Within AFQMC, AuCN (P6mm) is found to have a cohesive energy of 4.921 eV/atom.